Simulation summary

rhombohedral Co3Mo [R-3m] by DFT-r2SCAN => DOS within ~0.4 eV of EF 0.721 states/eV per atom, near-EF spin polarization 0.38 %, largest atomic spin magnetic moment 0.890 μ_B
hexagonal Ca5Ir3S12 [P-62m], ε = +1.6% along [1-100], all other strain components zero by optB88-vdW => DOS within ~0.4 eV of EF 0.702 states/eV per atom
Nb2V2Si4As3P [I4mm] by DFT (LDA) => DOS within ~0.4 eV of EF 0.294 states/eV per atom
4Hb-tantalum disulphide, ε = +3% along [1-100], all other strain components zero by rMGGAC => DOS within ~0.4 eV of EF 0.528 states/eV per atom
monoclinic Li7Mn5O12 [P2/m], under biaxial strain of -3% in the (100) plane by DFT-PBEsol => DOS within ~0.4 eV of EF 0.262 states/eV per atom, near-EF spin polarization -98.61 %, largest atomic spin magnetic moment 2.148 μ_B, energy relative to the unstrained structure 14.81 meV atom⁻¹, average in-plane stress (tensile positive) -10.12 GPa
hexagonal AsSbY2 [P63/mmc] by DFT-r2SCAN => DOS within ~0.4 eV of EF 0.158 states/eV per atom
V8O15 [P-1], +2.25% uniaxial strain along [010] by r²SCAN+D3(BJ) => DOS within ~0.4 eV of EF 0.400 states/eV per atom, near-EF spin polarization 99.81 %, largest atomic spin magnetic moment 1.222 μ_B
orthorhombic Ir3Ta [Pmmn] by DFT-r2SCAN => DOS within ~0.4 eV of EF 0.580 states/eV per atom, G_VRH 190.9 GPa, isotropic Young's modulus in the Voigt–Reuss–Hill (VRH) scheme 483.4 GPa, Γ-point frequency of the computational cell's topmost phonon branch 194.6 cm⁻¹, polycrystalline Poisson's ratio ν (Hill average) 0.266, polycrystalline P-wave velocity 5.338 km/s
trigonal C3N3Nb5W [P3m1] by EV93 => DOS within ~0.4 eV of EF 0.383 states/eV per atom
tetragonal Ga2HfMg2Rh2Zr [P-4m2], ordered, space group P-4m2, 67% unlike pairs by r²SCAN+rVV10 => DOS within ~0.4 eV of EF 0.503 states/eV per atom
monoclinic STeTl [P21/c] by DFT (LDA) => DOS within ~0.4 eV of EF 0.326 states/eV per atom
tetragonal Ba2Fe3O8Y [P4/mmm], (100) plane strained biaxially by -2.25%, remaining dimensions unchanged by DFT-PBEsol => DOS within ~0.4 eV of EF 0.407 states/eV per atom, near-EF spin polarization -53.01 %, largest atomic spin magnetic moment 3.016 μ_B [measured: unstrained Ba2Fe3O8Y (P4/mmm): ordered moment = 3.8 μB (for Fe, 10 K, neutron diffraction)]